Calculated properties

heavily Zn-doped InAlP$_{2}$ (P-4m2) with 6.25% substitution on the In sublattice (6.8×10²⁰ cm⁻³), ordered alloy, periodic array of neutral dopants, at the undoped r2SCAN lattice, no spin-orbit coupling by TASK on r²SCAN geometries (remark: not checked against measurements) → dopant scattering potential for holes (rms matrix element times cell volume, between states 0.55 Å⁻¹ apart and 0.19 eV from the band edge) 46 eV Å³
lithium-doped CdTe (F-43m) with a dopant concentration of 4.5×10²⁰ atoms/cm³ (3.12% of the cadmium replaced), periodic array of neutral dopants, at the undoped r2SCAN+rVV10 lattice, no spin-orbit coupling by r2SCAN (remark: not checked against measurements) → dopant scattering potential for holes (rms matrix element times cell volume, between states 0.48 Å⁻¹ apart and 0.18 eV from the band edge) 20 eV Å³
GaP (F-43m) with C on 3.12% of the P sites (7.7×10²⁰ cm⁻³), periodic array of neutral dopants, at the undoped r2SCAN lattice, no spin-orbit coupling by HSE06 on r²SCAN geometries (remark: not checked against measurements) → dopant scattering potential for holes (rms matrix element times cell volume, between states 0.58 Å⁻¹ apart and 0.27 eV from the band edge) 31 eV Å³
2H-MoS2 (P63/mmc) with Ti on 12.5% of the Mo sites (2.3×10²¹ cm⁻³), bulk layered crystal, periodic array of neutral dopants, at the undoped r2SCAN+rVV10 lattice, no spin-orbit coupling by r²SCAN on r²SCAN+rVV10 geometries (remark: not checked against measurements) → dopant scattering potential for holes (rms matrix element times cell volume, between states 1.14 Å⁻¹ apart and 0.90 eV from the band edge) 86 eV Å³
Si-doped InAlP$_{2}$ (P4̅m2), 1.56% Si_P, 3.4×10²⁰ cm⁻³, ordered alloy, periodic array of neutral dopants, at the undoped r2SCAN lattice, no spin-orbit coupling by r2SCAN (remark: not checked against measurements) → dopant scattering potential for holes (rms matrix element times cell volume, between states 0.48 Å⁻¹ apart and 0.17 eV from the band edge) 200 eV Å³